DFT results

the gas-phase ligand exchange CrO2Cl2 + Al(N(CH3)2)3 → CrO2(N(CH3)2)Cl + Al(N(CH3)2)2Cl by ωB97X-D3(BJ) -> Cr-Cl distance (reacting bond in the first reactant) 2.11 Å, Cr-Cl Mayer bond order (reacting bond in the first reactant) 1.05, Hirshfeld charge on the Cr in the first reactant 0.70 e, Al-N distance (reacting bond in the second reactant) 1.78 Å, Al-N Mayer bond order (reacting bond in the second reactant) 1.11, Hirshfeld charge on the Al in the second reactant 0.58 e